Ti3Fe6In2Ga (space group Immm) by DFT-PBEsol => net magnetization 0.22 μB per atom